Computed values

We ran r2SCAN+rVV10 on KHgF3(110) on a CuInS2(110) substrate and found that its work of separation is 1.02 J/m², its shortest distance across is 2.06 Å and its interface dipole is -0.0872 eV.

We ran r2SCAN+rVV10 with HSE06 band edges on a SnS2(0001)/Si(111) stack, coincidence cell 3 and found that its valence offset (film less substrate) is -0.940 eV and its conduction offset (film less substrate) is 0.227 eV.

When R-3c ZnCO3(10-14) on P4/mmm K2PtCl4(001) is calculated with r2SCAN+rVV10, the work of separation is 0.166 J/m², the shortest distance across is 2.83 Å and the interface dipole is 0.355 eV.

When Pm-3m SrTiO3(110) on P-3m1 Rb2PtC2(10-10) is calculated with r2SCAN+rVV10 with HSE06 band edges, the valence offset (film less substrate) is -3.24 eV and the conduction offset (film less substrate) is -1.39 eV.

When Pb(100) on a SrTiO3(100) substrate is calculated with r2SCAN+rVV10 (remark: this method failed a lab check: work of separation), the work of separation is 0.551 J/m².

When β-W(100) on an AgYTe2(001) substrate is calculated with r2SCAN+rVV10, the shortest distance across is 2.71 Å and the interface dipole is 0.933 eV.

We ran r2SCAN+rVV10 on NdOCl(001) on a MoSe2(0001) substrate, coincidence cell 2 and found that its work of separation is 0.251 J/m², its shortest distance across is 3.51 Å and its interface dipole is 0.0766 eV.

We ran r2SCAN+rVV10 on monolayer MgCl2 stacked on monolayer SnS and found that its binding energy is 11.0 meV/Å², its spacing is 3.48 Å and its interface dipole is -0.185 eV.

We ran r2SCAN+rVV10 on hexagonal CdSe(11-20) on a CaWO4(001) substrate and found that its work of separation is 0.534 J/m², its shortest distance across is 2.41 Å and its interface dipole is 0.413 eV.

We ran r2SCAN+rVV10 on Ag(111) on an AgScSe2(10-10) substrate (remark: this method failed a lab check: work of separation) and found that its work of separation is 1.16 J/m².

When a MgO2H2(0001)/ZnO(10-10) stack is calculated with r2SCAN+rVV10 with HSE06 band edges, the valence offset (film less substrate) is -1.87 eV and the conduction offset (film less substrate) is 2.15 eV.

We ran r2SCAN+rVV10 with HSE06 band edges on TaC(100) on a ScTaO4(010) substrate (remark: this method failed a lab check: a barrier's change between two metals on one substrate) and found that its electron barrier is 0.818 eV and its hole barrier is 4.97 eV.